Calculated properties

RPBE//rev-vdW-DF2 gives IrF$_{6}$(a) → IrF$_{5}$(a) + F(a) on the Ir(211) surface with a preadsorbed silicon density of 3.7 atoms/nm² (lateral cell area: 1.09 nm²) (remark: the clean surface was searched harder than the layer; the clean surface's value is doubtful; further bonds break past the saddle; it binds differently on the clean surface; the top lies below the separated reactants or products) a transition-state destabilisation relative to the clean surface, both energies referenced to the gas (positive = less stable) of -1.10 eV.
optB88-vdW//rev-vdW-DF2 predicts that the formation of Al(CH$_{3}$)$_{2}$* and Cl* from Al(CH$_{3}$)$_{2}$Cl* on the Al/Co-terminated CoAl(110) slab with PF$_{3}$ preadsorbed at a surface density of 3.3 nm⁻² (lateral cell area: 0.91 nm²) (remark: the same calculation in rev-vdW-DF2 missed its lab check on clean surfaces' barriers; the saddle is mainly another motion than the bond's breaking; the clean surface's value is doubtful) has a transition-state destabilisation relative to the clean surface, both energies referenced to the gas (positive = less stable) of 0.35 eV.